Relaxed structures from a DFT study of Mg on B's site next to S on N's site in BN (F-43m)

They can include metastable forms, forms that only their symmetry keeps from distorting, and reference structures, such as a clean host or a free molecule. Many lattices were held, and may come from another functional. Learned potentials proposed many of the starting structures, and made any amorphous part.

A supercell with the defect (107 B, 1 Mg, 107 N and 1 S atoms), relaxed in r2SCAN:
216
Lattice="0 10.8294 0 -10.8294 0 0 0 0 10.8294" pbc="T T T"
B -3.612 0.002 0.005
B -5.391 1.815 0.024
B -1.832 1.832 0.002
B -7.209 3.634 0.024
B -3.61 3.62 0.004
B -0.001 3.613 0.001
B -9.022 5.412 0.005
B -5.404 5.415 0.004
B -1.806 5.416 0
B -7.193 7.192 0.002
B -3.608 7.219 0
B -5.411 9.023 0.001
B -7.175 0.036 0.05
B -0.108 0.121 0.108
B -8.989 1.849 0.05
B -8.904 8.917 0.108
N -9.932 0.942 0.948
N -2.717 0.91 0.911
N -4.502 2.718 0.915
N -0.909 2.719 0.909
N -9.928 4.518 0.908
N -6.307 4.522 0.915
N -2.706 4.518 0.905
N -8.114 6.307 0.91
N -4.506 6.318 0.905
N -0.902 6.319 0.902
N -9.914 8.091 0.933
N -6.306 8.115 0.909
N -2.705 8.122 0.902
N -8.082 9.922 0.948
N -4.507 9.926 0.908
N -0.933 9.94 0.933
N -6.266 0.909 0.955
N -8.116 2.758 0.955
B -9.02 0.004 1.825
B -5.392 0.006 1.827
B -1.827 0.005 1.827
B -7.205 1.819 1.827
B -3.609 1.812 1.814
B -0.003 1.832 1.832
B -9.019 3.632 1.827
B -5.409 3.615 1.814
B -1.807 3.618 1.807
B -7.213 5.415 1.814
B -3.607 5.418 1.806
B 0 5.416 1.805
B -9.019 7.197 1.827
B -5.407 7.217 1.807
B -1.803 7.221 1.803
B -10.828 9.026 1.816
B -7.193 9.022 1.832
B -3.608 9.024 1.805
N -8.118 0.907 2.717
N -4.503 0.906 2.721
N -0.911 0.91 2.717
N -9.93 2.724 2.723
N -6.31 2.715 2.721
N -2.71 2.714 2.709
N -8.119 4.522 2.721
N -4.509 4.515 2.711
N -0.905 4.518 2.706
N -9.926 6.311 2.713
N -6.311 6.315 2.709
N -2.705 6.319 2.705
N -8.114 8.114 2.717
N -4.506 8.119 2.706
N -0.902 8.122 2.705
N -9.927 9.927 2.712
N -6.301 9.924 2.723
N -2.714 9.928 2.713
B -7.215 -0.001 3.615
B -3.61 0.002 3.61
B -0.005 0.002 3.612
B -9.026 1.81 3.615
B -5.412 1.808 3.616
B -1.814 1.812 3.609
B -7.216 3.612 3.616
B -3.611 3.613 3.611
B -0.004 3.62 3.61
B -9.023 5.415 3.61
B -5.411 5.413 3.611
B -1.806 5.418 3.606
B -7.213 7.21 3.609
B -3.607 7.218 3.606
B 0 7.219 3.608
B -9.022 9.019 3.612
B -5.404 9.02 3.61
B -1.806 9.024 3.608
N -9.933 0.905 4.51
N -6.316 0.902 4.515
N -2.722 0.906 4.502
N -8.122 2.709 4.515
N -4.515 2.71 4.515
N -0.915 2.718 4.502
N -9.93 4.523 4.501
N -6.315 4.509 4.515
N -2.711 4.515 4.509
N -8.119 6.303 4.503
N -4.509 6.314 4.509
N -0.905 6.318 4.506
N -9.928 8.117 4.506
N -6.307 8.109 4.502
N -2.706 8.119 4.506
N -8.119 9.921 4.51
N -4.501 9.924 4.501
N -0.908 9.926 4.506
B -1.828 0.006 5.392
B -7.223 1.801 5.421
B -3.617 1.808 5.412
B -0.025 1.815 5.39
B -9.031 3.63 5.394
B -5.417 3.608 5.416
B -1.814 3.615 5.409
B -7.216 5.408 5.412
B -3.611 5.413 5.411
B -0.004 5.415 5.404
B -9.019 7.197 5.392
B -5.409 7.211 5.409
B -1.807 7.217 5.406
B -7.209 9 5.39
B -3.61 9.02 5.404
B -0.001 9.023 5.411
B -9.032 10.822 5.412
B -5.394 10.823 5.394
N -8.137 0.888 6.32
N -4.516 0.902 6.316
N -0.955 0.909 6.266
N -6.324 2.701 6.323
N -2.722 2.715 6.309
N -9.948 2.759 6.265
N -8.122 4.509 6.316
N -4.515 4.509 6.315
N -0.915 4.522 6.306
N -9.93 6.301 6.301
N -6.31 6.303 6.309
N -2.71 6.315 6.31
N -8.116 8.069 6.266
N -4.502 8.109 6.306
N -0.909 8.115 6.305
N -9.929 9.925 6.311
N -6.265 9.906 6.265
N -2.724 9.924 6.301
B -3.616 -0.001 7.215
B -0.051 0.036 7.175
B -5.421 1.801 7.223
B -1.827 1.819 7.205
B -9.117 1.87 7.154
B -7.223 3.603 7.223
B -3.617 3.612 7.216
B -0.025 3.634 7.209
B -9.026 5.409 7.215
B -5.412 5.408 7.216
B -1.814 5.415 7.212
B -7.205 7.197 7.205
B -3.609 7.21 7.212
B -0.003 7.192 7.193
B -8.989 8.974 7.175
B -5.391 9 7.209
B -1.832 9.022 7.193
B -7.154 10.736 7.154
N -10.145 1.074 7.95
N -7.951 9.709 7.95
N -6.321 0.888 8.136
N -2.717 0.907 8.117
N -8.137 2.704 8.136
N -4.516 2.709 8.122
N -0.955 2.758 8.115
N -9.933 4.514 8.119
N -6.316 4.509 8.122
N -2.722 4.522 8.118
N -8.118 6.307 8.117
N -4.503 6.303 8.118
N -0.911 6.307 8.114
N -9.932 8.076 8.082
N -6.266 8.069 8.115
N -2.717 8.114 8.114
N -4.51 9.921 8.119
N -0.948 9.922 8.082
Mg -8.648 0.377 8.647
B -0.108 8.917 8.904
B -1.825 0.004 9.02
B -3.616 1.81 9.025
B -0.051 1.849 8.988
B -9.032 3.612 9.032
B -5.394 3.63 9.031
B -1.828 3.632 9.018
B -7.215 5.409 9.025
B -3.61 5.415 9.022
B -0.005 5.412 9.022
B -9.02 7.2 9.02
B -5.392 7.197 9.018
B -1.827 7.197 9.019
B -7.175 8.974 8.988
B -3.612 9.019 9.022
B -5.412 10.822 9.032
B -7.154 1.87 9.117
N -4.51 0.905 9.933
N -0.948 0.942 9.932
N -9.929 2.713 9.929
N -2.724 2.724 9.93
N -6.265 2.759 9.948
N -8.12 4.514 9.933
N -4.501 4.523 9.93
N -0.908 4.518 9.928
N -9.927 6.313 9.926
N -6.301 6.301 9.93
N -2.714 6.311 9.926
N -8.082 8.076 9.932
N -4.507 8.117 9.928
N -0.933 8.091 9.913
N -6.311 9.925 9.929
N -2.712 9.927 9.926
S -9.895 9.959 9.895
N -7.951 1.074 10.144
B -10.828 7.208 10.827
B -1.816 9.026 10.827
